Q: What does DFT (r2SCAN) give for the Co-In compound CoIn3 [#62]?
A: The shortest Co–In distance is 2.67 Å.

Q: What does DFT (r2SCAN) give for the Mg-Pd-Bi compound Mg2Pd5Bi [#139]?
A: The shortest Mg–Pd distance is 2.69 Å, the shortest Pd–Bi distance is 2.92 Å and the minimum Pd–Pd interatomic distance is 2.92 Å.

Task: estimate the DFT (r2SCAN) result for Ca4TiSn3Si4O20 [P-1].
Answer: shortest Si–O distance 1.63 Å, shortest Ti–O distance 1.86 Å, shortest Sn–O distance 1.95 Å and shortest Ca–O distance 2.22 Å

Q: What does DFT (r2SCAN) give for Na2Cu(CO3)(PO4) [#11]?
A: The shortest C–O distance is 1.24 Å, the shortest P–O distance is 1.53 Å, the shortest Cu–O distance is 1.98 Å and the shortest Na–O distance is 2.26 Å.

Q: What does DFT (r2SCAN) give for Y8MgC4 (yttrium magnesium carbide) [#12]?
A: The shortest Y–C distance is 2.48 Å and the shortest Y–Mg distance is 3.60 Å.

Q: What does DFT (r2SCAN) give for Sr3Sn2Si2 (strontium tin silicide) [#71]?
A: The minimum Si–Si interatomic distance is 2.39 Å, the shortest Sn–Si distance is 2.68 Å and the shortest Sr–Si distance is 3.35 Å.

Task: estimate the DFT (r2SCAN) result for CrRh2Cu [Pmmm].
Answer: shortest Rh–Cu distance 2.61 Å and shortest Cr–Rh distance 2.62 Å

Q: What does r2SCAN+rVV10 give for AgCu2ThCl8 (silver copper thorium chloride) [#2]?
A: The shortest Cu–Cl distance is 2.24 Å, the shortest Ag–Cl distance is 2.65 Å and the shortest Th–Cl distance is 2.66 Å.

Q: What does r2SCAN+rVV10 give for KLi2Br3 (potassium lithium bromide) [#71]?
A: The shortest Li–Br distance is 2.55 Å and the shortest K–Br distance is 3.37 Å.

Q: What does DFT (r2SCAN) give for the Au-Zn-Al compound Au2ZnAl [#12]?
A: The shortest Au–Al distance is 2.71 Å and the minimum Zn–Zn interatomic distance is 2.73 Å.

Task: estimate the DFT (r2SCAN) result for Cs2OsF6 (cesium hexafluoroosmate(IV)) [#164].
Answer: shortest Os–F distance 1.95 Å and shortest Cs–F distance 3.14 Å

Q: What does r2SCAN+rVV10 give for RbKCeCl6 [P-31c]?
A: The shortest Ce–Cl distance is 2.63 Å, the shortest K–Cl distance is 3.11 Å and the shortest Rb–Cl distance is 3.25 Å.

Task: estimate the DFT (r2SCAN) result for Mg3AgIn [Pm-3m].
Answer: shortest Mg–Ag distance 2.88 Å, shortest Mg–In distance 3.04 Å and minimum Mg–Mg interatomic distance 3.14 Å

Q: What does DFT (r2SCAN) give for Y2Pt4Ga3Ge (yttrium platinum gallium germanide) [#115]?
A: The shortest Pt–Ga distance is 2.44 Å, the shortest Pt–Ge distance is 2.52 Å and the shortest Y–Pt distance is 3.15 Å.

Task: estimate the DFT (r2SCAN) result for Cs4Pa3O10 (cesium protactinium oxide) [#139].
Answer: shortest Pa–O distance 2.00 Å and shortest Cs–O distance 3.13 Å

Task: estimate the r2SCAN+rVV10 result for Ba4BiP (barium bismuth phosphide) [#123].
Answer: shortest Ba–P distance 3.33 Å and shortest Ba–Bi distance 3.57 Å